Within PBEsol, WNbAl₁₀ (space group P312, No. 149) (uniaxial [0001] strain of -3%, laterally clamped) is found to have a mean distance to the nearest neighbour of 2.705 Å, a shortest distance from W to its first shell of neighbours of 2.693 Å and a longest distance from W to its first shell of neighbours of 2.841 Å.
cubic BaTiO3 (space group Pm-3m) (+3% biaxial strain in the (001) plane, other dimensions held) was studied in PBEsol+U (remark: doubtful), where its hole mass (harmonic mean over directions) equals 1.148 m_e.
Within PBE, RhCo₃ (space group P6̄m2, No. 187) is found to have a theoretical band gap of 0.00 eV.
Within PBE+D3(BJ), In₃GaTe₂Se₂ (space group P3m1, No. 156) ((0001)-plane biaxial strain: +1.5%, cell clamped out of plane) is found to have a mean distance to the nearest neighbour of 2.707 Å, a shortest distance from Ga to its first shell of neighbours of 2.629 Å and a longest distance from Ga to its first shell of neighbours of 2.713 Å.
Pb2In2O5 (space group Ima2) was studied in r²SCAN, where its volume equals 16.3 Å³ per atom.
Within PET-OMAD-S (machine-learned potential), V₆SiGe (space group P6̄m2, No. 187) (remark: without LO-TO splitting) is found to have a highest zone-center phonon of 367 cm⁻¹.
Ni₂PBr (space group P6̄m2, No. 187) was studied in PBE, where its formation energy equals -0.19 eV per atom.
Within PBE, Mg3ZnO4 (space group Cmmm) (-0.8% uniaxial strain along [010]) (remark: doubtful) is found to have a hole mass (harmonic mean over directions) of 1.536 m_e.